r2SCAN+rVV10 run on FePt2Ni intermetallic (I-4m2), (100) surface plane, d_slab = 7.4 Å finished: magnetic moment per atom = 1.24 μ_B/atom
DFT (PBEsol) run on indium sulfide (In5S7) (C2/m), neutral S-site vacancy (site 1 of 4), 36-site supercell, μ_S at the S-rich limit finished: ΔE_f = 1.88 eV
WC run on calcium indium arsenide (CaInAs) (P4/nmm), (110) surface plane, d_slab = 11.7 Å (remark: doubtful: it includes the strain energy of another functional's geometry) finished: surface energy = 0.45 J/m²
LDA+U run on magnesium vanadium oxide (Mg3V2O8) (Cmce), Hf atom occupying a vanadium lattice site, 1-in-4 replacement finished: net spin magnetization integrated over the cell = 1 μB, max. atomic spin moment m_s = 0.286 μB
r2SCAN+SOC run on barium silver germanide (Ba4AgGe) (C2/c) finished: near-Fermi-level density of states (DOS, window half-width ≈ 0.4 eV) = 0.870 states/eV per atom
DFT (PBEsol) run on ordered Cd0.25Zn0.75S0.625Te0.375 (P3m1), Cu atom occupying a Zn lattice site (site 5 of 6), 1-in-18 replacement finished: energy of substitution = 0.72 eV
PET-OMat-S (machine-learned potential) run on Cd4Zn2S3Te3 (P3m1), Ga atom occupying a Cd lattice site (site 2 of 4), 1-in-12 replacement finished: energy of substitution = 0.82 eV
PET-MAD-S 1.6 (machine-learned potential) run on CaMg2Cu2 intermetallic (I4/mmm), (100) surface plane, d_slab = 8.3 Å finished: surface energy = 0.91 J/m²
HSE06 hybrid DFT run on hafnium platinum selenide (HfPt3Se8), 2D slab finished: electron affinity χ = 4.41 eV
r2SCAN+D3(BJ) run on Ca5As4P4(010) (C2/m), d_slab = 6.0 Å finished: E_vac − E_VBM = 3.41 eV
rev-vdW-DF2 run on VCo3 (Pm-3m) finished: near-Fermi-level density of states (DOS, window half-width ≈ 0.4 eV) = 1.025 states/eV per atom
r2SCAN meta-GGA run on hafnium nickel telluride (Hf6NiTe2) (P31m), neutral Ni antisite on the Hf site (14-fold site), 27-site supercell, all Δμ = 0 relative to the elemental phases finished: ΔE_f = 1.09 eV
MACE-MPA-0 (machine-learned potential) run on Sr2Mg4Sn3Ge (C222), Sb substituting for Sn (4-fold site), 1 in 9 finished: energy of substitution = -0.26 eV
PET-OMat-S (machine-learned potential) run on ScRhAu2 intermetallic (I-4m2) finished: volume = 17.1 A^3/atom
PBEsol+DMFT run on half-Heusler TiPtGe (F-43m) finished: largest paramagnetic-state d-shell local moment at long times = 0.028 μB, largest instantaneous d-electron local moment = 1.574 μB
HSE06 hybrid DFT run on lanthanum ruthenium aluminum oxide (La2RuAlO6) (R-3), (11-20) surface plane, d_slab = 11.1 Å finished: E_vac − E_VBM = 5.20 eV
r2SCAN+rVV10 run on Pb2ZnO2Cl2 (C2/m), 2D slab, layer count 2 finished: energy of cleavage = 0.40 J/m²
DFT (PBEsol) run on IrNi intermetallic (R-3m), (10-10) surface plane, d_slab = 3.8 Å finished: magnetic moment per atom = 0.47 μ_B/atom
vdW-DF3-opt2 run on ordered Sc5Sb1.5As1.5 (P-62m), Sn atom occupying an As lattice site, 1-in-6 replacement finished: near-Fermi-level density of states (DOS, window half-width ≈ 0.4 eV) = 0.832 states/eV per atom
DFT (PBEsol) run on magnesium niobium oxide (MgNb3O8) (Cm) finished: near-Fermi-level density of states (DOS, window half-width ≈ 0.4 eV) = 0.207 states/eV per atom, Voigt–Reuss–Hill shear modulus = 55.30 GPa, modulus of elasticity (Hill average) = 147.9 GPa, Poisson's ratio (Hill) = 0.337
HSE06+D3 run on ordered In0.5Ga0.5Se (C2/m), 2D slab, 1L finished: electron affinity χ = 3.82 eV
HSE06 hybrid DFT run on Ta2GaC MAX phase, As atom occupying a Ga lattice site, 1-in-8 replacement finished: near-Fermi-level density of states (DOS, window half-width ≈ 0.4 eV) = 0.316 states/eV per atom
GFN1-xTB (tight binding) run on HfPt4Se10 (P-3m1) (remark: doubtful: it relaxed to a cell whose proportions differ from the given one's by over 8%) finished: near-Fermi-level density of states (DOS, window half-width ≈ 0.4 eV) = 0.526 states/eV per atom
HSE12 run on MgTi4InN2 (P-6m2) finished: near-Fermi-level density of states (DOS, window half-width ≈ 0.4 eV) = 0.346 states/eV per atom